We ran HISS on RuRhZnSn [#216] and found that its electronic density of states near the Fermi level (within about 0.4 eV) is 0.213 states/eV per atom.
When Si4C3Ge [#6] is calculated with optB88-vdW, the electronic density of states near the Fermi level (within about 0.4 eV) is 0.099 states/eV per atom.
When Ti3SiGe2 [#194] is calculated with HISS, the electronic density of states near the Fermi level (within about 0.4 eV) is 0.213 states/eV per atom.
We ran rMS-RPBEl on a neutral P-site vacancy (VP) (9-fold site) in ScRu6P4 [#187] (33 atoms/cell) and found that its electronic density of states near the Fermi level (within about 0.4 eV) is 0.622 states/eV per atom.
We ran BEEF-vdW on a neutral Al antisite on the Pd site (AlPd) in Ti2Pd2Au2InAl [#115] (32 atoms/cell) and found that its electronic density of states near the Fermi level (within about 0.4 eV) is 0.616 states/eV per atom.
When a Cl dopant on a F site (ClF) (site 1 of 2) in WHg2TlF6 [#71] (1 of 18 replaced) is calculated with HISS, the electronic density of states near the Fermi level (within about 0.4 eV) is 0.281 states/eV per atom.
When BaCa3Pd [#221] is calculated with r²SCAN, the electronic density of states near the Fermi level (within about 0.4 eV) is 0.847 states/eV per atom.
We ran HSE03 on a neutral Cu vacancy (site 3 of 3) in MgCu9Sn2 [C2/m] (36-atom cell) and found that its electronic density of states near the Fermi level (within about 0.4 eV) is 0.289 states/eV per atom.